r2SCAN on HSE06 geometries run on 4H-SiC, vacancy-C pair (V(Si)–C(Si)), 4H polytype, charge -2, spin 1, on the hexagonal site of Si and the quasi-cubic site of Si, about C1 symmetry, nucleus: C with 3 Si at 1.80 to 1.81 Å, 3.39 Å from the atom with the most spin (remark: in a test radical the isotropic part was over 25% off the all-electron value) finished: ¹³C Fermi contact term a = 43.0 MHz, dipolar ¹³C hyperfine coupling constant T (A∥ = a_iso + 2T) = 14.6 MHz